DFT results

Crystal; System; Method; Remark; Result
low quartz (SiO2); interstitial H atom next to Si-site P (H_i–P_Si), net spin 0 μB at charge +2 and 1 μB at charge +1; DD-r2SCAN; "it has rearranged away from the named sites; one charge is never the lowest (negative U); the pair isn't bound at some charges; the carrier changes its orbital on the way; one vibration describes it poorly; such barriers missed their lab check, and real ones can be far lower"; classical hole capture barrier at charge +1 from the configuration coordinate diagram 0.03 eV
amorphous In-Ga-Zn oxide (In:Ga:Zn = 1:4:1); "In atom (bonded to 6 O; 2.52 Å from the defect) at interstitial H (charge +1; as a hydroxyl; nearest metals Ga at 2.3 Å, In at 2.5 Å, In at 2.5 Å, Ga at 2.6 Å and Ga at 2.8 Å)"; HSE06 on r2SCAN geometries; "such values missed their lab check, which had only other elements; a learned potential made the glass"; ¹¹⁵In NQCC (C_Q) -133 MHz
unsupported w-GaN(10-10) film (P6_3mc, 6 cation layers); 2×1 cell, bare, doped with 1 Al for Ga per 33 Å² cell, dopants in the second cation layer; r2SCAN+rVV10; "not checked against measurements; the k-mesh can miss a band edge"; "E_vac − E_VBM at the surface closest to the dopants 5.91 eV; ionisation potential of the surface furthest from the dopants 5.93 eV; electron affinity of the surface near the dopants 3.89 eV; electron affinity (E_vac − EC), far face 3.92 eV; calculated electronic band gap (counting any surface states) 2.01 eV"
the gas-phase dissociation Cu(nacnac)(CNMe) → Cu(CNMe) + nacnac; CNMe: methyl isocyanide, nacnac: N,N'-dimethyl-2,4-pentanediiminato; PBE0-D3(BJ)//ωB97X-D3(BJ); not checked against measurements; dissociation energy at 0 K 4.20 eV
diffusion of the pair of substitutional W and a vacancy on Al sites in bulk θ-CuAl2; -; DFT (PBEsol); not checked against measurements; migration energy 1.18 eV
reaction NiCp2* → Ni(cyclo[CCHCHCHCH])(Cp)* + H* on Ni/Si-terminated NiSi(111) precovered with 5.2 Cl per nm²; 1.54 nm² cell; harmonic transition-state theory on optB88-vdW//rev-vdW-DF2; "the same calculation in rev-vdW-DF2 missed its lab check on clean surfaces' barriers; the layer rearranges into a higher form than its reference, and a lower one may exist; the search may have missed a lower arrangement of the layer; may be too fast, as any rise to the separated fragments isn't counted"; "log10 k_fwd (s⁻¹) at 200 °C 3.3; log10 k_fwd (s⁻¹) at 300 °C 5.2; log10 k_fwd (s⁻¹) at 400 °C 6.4"
monoclinic HfO2; O-site S next to Hf-site Lu (SO–LuHf), charge +1, on the O site with 3 Hf at 2.04 to 2.14 Å; r2SCAN meta-GGA; such values missed their lab check; "initial-state O 1s BE shift vs. pristine bulk (one atom, 4.6 Å from defect center) 0.31 eV; initial-state O 1s BE shift vs. pristine bulk (one atom, 4.7 Å from defect center) 0.51 eV; initial-state O 1s BE shift vs. pristine bulk (one atom, 5.5 Å from defect center) 0.33 eV"
rearranged form of amorphous Si3N4 with F and NH; one impact of a neutral 50 eV Ar atom, incident at 75° from the normal, on a line that passes 0.80 Å from H 0.7 Å above the top and 1.53 Å from N at the top, slab at 0 K; r2SCAN molecular dynamics; "not checked against measurements; one trajectory, not a mean; a learned potential made the glass"; "kinetic energy of the scattered Ar 27.97 eV; Ar energy retention on reflection 55.9 %; outgoing angle of the reflected argon atom with respect to the surface normal 64 degrees; total scattering angle of reflected Ar with respect to the incident beam direction 45 degrees"
a-Ga-Zn-O (cation ratio Ga:Zn = 5:1); O atom (neighbours Ga at 1.82 Å (which has 4 O), Ga at 1.87 Å (4 O), Zn at 2.26 Å (5 O)), defect-free, quenched sample 4, rearranged to a lower form, 1 eV broadening, energy scale calibrated to ZnO's measured peak; LAK with a full core hole on r2SCAN geometries; "not checked against measurements; a learned potential made the glass"; "peak absorption cross section at the oxygen K edge (1st peak out of 2) 1.24 Mb; absolute height of the 2nd of 2 peaks in the oxygen K-edge absorption spectrum 0.40 Mb"
decomposition of Al(CH3)3* to Al(CH3)2* + CH3* on Cl-covered Al/Co-terminated CoAl(110) at 6.6 Cl/nm²; 0.91 nm² cell; harmonic transition-state theory on r2SCAN+rVV10//rev-vdW-DF2; "the same calculation in rev-vdW-DF2 missed its lab check on clean surfaces' barriers; the saddle has no imaginary mode on a rigid slab; the energy of spin polarization is rev-vdW-DF2's; the layer rearranges into a higher form than its reference, and a lower one may exist; the slab's lower magnetic state isn't used; DFT didn't follow the whole path"; "log10 k_fwd (s⁻¹) at 200 °C 9.1; log10 k_fwd (s⁻¹) at 300 °C 9.3; log10 k_fwd (s⁻¹) at 400 °C 9.5; log10 of the reverse rate constant in s⁻¹ at 300 °C, per site at unit coverages 4.6"
LaF3(0001); "ligand transfer F* + Al(CH3)3 → CH3* + AlF(CH3)2, which hands CH3 to a top La atom (originally bonded to 9 F; already with 2 CH3 in place of as many F), 1.33 nm² cell"; ωB97M-V//r2SCAN+rVV10; "r2SCAN+rVV10 missed its lab check on barriers; a higher saddle may lie on the way; the barrier may be largely the molecule's release from another site; the ligand ends on another atom"; overall energy barrier, desorption included (largest energy rise from any state to any later state) 2.41 eV
a-In-Zn-O (cation ratio In:Zn = 1:1); "Zn atom (bonded to 4 O; 3.32 Å from the defect) at an O vacancy holding one H (charge +1; as H on metal; the missing O was bonded to 3 In and 1 Zn; nearest metals Zn at 1.8 Å, In at 2.2 Å, In at 2.3 Å, In at 2.8 Å and In at 2.9 Å)"; LAK on r2SCAN geometries; "such values missed their lab check; a learned potential made the glass; the sign means little, as η is near 1"; ⁶⁷Zn quadrupolar coupling constant C_Q -17.4 MHz